{"compound": "InAl5As6", "space_group": "P-31m, No. 162", "system": "-3% uniaxial strain along [1-100], other dimensions held", "method": "DFT (PBEsol)", "lowest ω_opt(Γ) (< 0 if imaginary) [cm-1]": 64.47}
{"compound": "Al4Cu2RuIr", "space_group": "P3m1, No. 156", "method": "PET-OMat-S (machine-learned potential)", "lowest ω_opt(Γ) (< 0 if imaginary) [cm-1]": 65.12}
{"compound": "HfCaO3", "space_group": "Cmcm, No. 63", "method": "DFT (PBEsol)", "lowest ω_opt(Γ) (< 0 if imaginary) [cm-1]": 58.15}
{"compound": "AlGa2Y2N5", "space_group": "R-3m, No. 166", "system": "on the lattice of Y2Sc2AlN5", "method": "PET-OMat-S (machine-learned potential)", "lowest ω_opt(Γ) (< 0 if imaginary) [cm-1]": -243.2}
{"compound": "GaGe2Sb", "space_group": "I-42d, No. 122", "method": "DFT (r2SCAN)", "lowest ω_opt(Γ) (< 0 if imaginary) [cm-1]": 64.73}
{"compound": "AuW", "space_group": "Cmme, No. 67", "system": "on the lattice of NbAu", "method": "hybrid DFT (HSE06)", "lowest ω_opt(Γ) (< 0 if imaginary) [cm-1]": -81.39}
{"compound": "BaNb2O6", "space_group": "C2/m", "system": "-2.4% uniaxial strain along [001], other dimensions held", "method": "SevenNet-l3i5 (machine-learned potential)", "lowest ω_opt(Γ) (< 0 if imaginary) [cm-1]": 76.59}
{"compound": "ordered Ga0.5Al0.5P", "space_group": "R-3m, No. 166", "system": "+3% biaxial strain in the (0001) plane", "method": "SOGGA", "lowest ω_opt(Γ) (< 0 if imaginary) [cm-1]": 55.25}
{"compound": "Ta4Ti2N3", "space_group": "Cm, No. 8", "method": "PET-OMAD-S (machine-learned potential)", "lowest ω_opt(Γ) (< 0 if imaginary) [cm-1]": 114.5}
{"compound": "Nb2TiSrO8", "space_group": "C2/m, No. 12", "method": "hybrid DFT (HSE06)", "lowest ω_opt(Γ) (< 0 if imaginary) [cm-1]": 70.16}
{"compound": "Na2OsZnC6N6", "space_group": "Fm-3m", "method": "DFT (PBEsol)", "lowest ω_opt(Γ) (< 0 if imaginary) [cm-1]": -95.91}
{"compound": "SnAg2BeTe4", "space_group": "I-42m, No. 121", "method": "DFT (PBEsol)", "lowest ω_opt(Γ) (< 0 if imaginary) [cm-1]": 37.54, "lattice thermal conductivity (κxx + κyy + κzz)/3 at room temperature [W m⁻¹ K⁻¹]": 2.726, "κL perpendicular to c at room temperature [W m⁻¹ K⁻¹]": 2.915, "directionally averaged lattice thermal conductivity at room temperature without isotope scattering [W m⁻¹ K⁻¹]": 2.754}
{"compound": "MnAl", "space_group": "Pm-3m", "system": "+0.8% biaxial strain in the (110) plane", "method": "DFT (PBEsol)", "lowest ω_opt(Γ) (< 0 if imaginary) [cm-1]": 331.1}
{"compound": "B19 VPt", "space_group": "Pmma", "system": "-1.6% uniaxial strain along [010]", "method": "MACE-MPA-0 (machine-learned potential)", "lowest ω_opt(Γ) (< 0 if imaginary) [cm-1]": 76.40}
{"compound": "Sr2Cu", "space_group": "Fm-3m", "method": "MACE-MPA-0 (machine-learned potential)", "lowest ω_opt(Γ) (< 0 if imaginary) [cm-1]": 93.26}
{"compound": "Tl2Zn", "space_group": "I4/mcm, No. 140", "method": "vdW-DF-cx", "lowest ω_opt(Γ) (< 0 if imaginary) [cm-1]": 44.25}
{"compound": "InLuY2Mg2", "space_group": "P-3m1, No. 164", "system": "-1.5% biaxial strain in the (0001) plane", "method": "PET-OMAD-S (machine-learned potential)", "lowest ω_opt(Γ) (< 0 if imaginary) [cm-1]": 71.03}
{"compound": "In6Ir", "space_group": "P4/mmm, No. 123", "method": "PET-MAD-S 1.6 (machine-learned potential)", "lowest ω_opt(Γ) (< 0 if imaginary) [cm-1]": 26.23}
{"compound": "InAl3N2Sb2", "space_group": "Cm", "method": "DFT (PBEsol)", "lowest ω_opt(Γ) (< 0 if imaginary) [cm-1]": 28.59}
{"compound": "Ru2CaGeAs", "space_group": "I4mm, No. 107", "system": "-0.5% biaxial strain in the (100) plane", "method": "hybrid DFT (HSE06)", "lowest ω_opt(Γ) (< 0 if imaginary) [cm-1]": 151.9}
{"compound": "In2ZnLa3", "space_group": "P4/mmm, No. 123", "system": "+2.25% biaxial strain in the (001) plane", "method": "DFT (r2SCAN)", "lowest ω_opt(Γ) (< 0 if imaginary) [cm-1]": 57.85}
{"compound": "CsHBrI", "space_group": "Pm", "method": "DFT (PBEsol)", "lowest ω_opt(Γ) (< 0 if imaginary) [cm-1]": 26.37, "direction-averaged optical dielectric constant": 2.948, "orientationally averaged refractive index in the long-wavelength limit": 1.717}
{"compound": "InRhMn2", "space_group": "F-43m, No. 216", "method": "DFT (PBEsol)", "remark": "not the ground state", "lowest ω_opt(Γ) (< 0 if imaginary) [cm-1]": 147.6}
{"compound": "MoSiSb", "space_group": "P4/nmm, No. 129", "method": "DFT (PBEsol)", "lowest ω_opt(Γ) (< 0 if imaginary) [cm-1]": 105.7}
{"compound": "HgCuNaGeSSe3", "space_group": "P1, No. 1", "system": "on the lattice of NaCuHgSnSSe3", "method": "DFT (PBEsol)", "lowest ω_opt(Γ) (< 0 if imaginary) [cm-1]": 33.60}
{"compound": "chalcopyrite-type SnZnP2", "system": "+1.6% uniaxial strain along [001], other dimensions held", "method": "hybrid DFT (HSE06)", "lowest ω_opt(Γ) (< 0 if imaginary) [cm-1]": 87.65}
{"compound": "CoPdO2 delafossite", "system": "+1.2% biaxial strain in the (0001) plane", "method": "vdW-DF2", "lowest ω_opt(Γ) (< 0 if imaginary) [cm-1]": 146.1}
{"compound": "YScO4", "space_group": "Cm", "system": "at 6 GPa", "method": "PET-OMAD-S (machine-learned potential)", "lowest ω_opt(Γ) (< 0 if imaginary) [cm-1]": 167.3}
{"compound": "Pt2Hf2Mg", "space_group": "Immm, No. 71", "method": "DFT (PBEsol)", "lowest ω_opt(Γ) (< 0 if imaginary) [cm-1]": 70.69, "electron-phonon coupling constant λ": 0.856, "electron mean free path λ (300 K) [nm]": 3.890}
{"compound": "CaSrNCl", "space_group": "R3m, No. 160", "method": "DFT (r2SCAN)", "lowest ω_opt(Γ) (< 0 if imaginary) [cm-1]": 117.9, "lattice thermal conductivity (κxx + κyy + κzz)/3 at room temperature [W m⁻¹ K⁻¹]": 4.642, "κL perpendicular to c at room temperature [W m⁻¹ K⁻¹]": 5.704, "κph ∥ c at room temperature [W m⁻¹ K⁻¹]": 2.517, "directionally averaged lattice thermal conductivity at room temperature without isotope scattering [W m⁻¹ K⁻¹]": 4.746}
{"compound": "double perovskite WZnBa2O6", "system": "+1.2% biaxial strain in the (110) plane", "method": "DFT (r2SCAN)", "lowest ω_opt(Γ) (< 0 if imaginary) [cm-1]": 113.3}
{"compound": "ordered HgSe0.5S0.25Te0.25", "space_group": "Pm, No. 6", "method": "Stillinger-Weber (force field)", "lowest ω_opt(Γ) (< 0 if imaginary) [cm-1]": 43.17}